{"formula": "orthorhombic ZnTa2O6 (zinc tantalate)", "sg": "Imm2", "case": "(100) facet, top layer 2 O, then ZnTa2O2", "xc": "DFT-r2SCAN", "specific surface energy [J m⁻²]": 1.08}
{"formula": "LaPtIn", "sg": "P-62m", "case": "(10-10) surface, ending in half a plane of LaPtIn over In", "xc": "DFT-r2SCAN", "specific surface energy [J m⁻²]": 1.16}
{"formula": "orthorhombic BaPdIn2", "sg": "Cmcm", "case": "(001) facet, top layer In, then BaPd", "xc": "DFT-r2SCAN", "specific surface energy [J m⁻²]": 0.84}
{"formula": "VO2", "sg": "Pbca", "case": "(001) surface, ending in O over O and V", "xc": "DFT-r2SCAN", "specific surface energy [J m⁻²]": 0.89}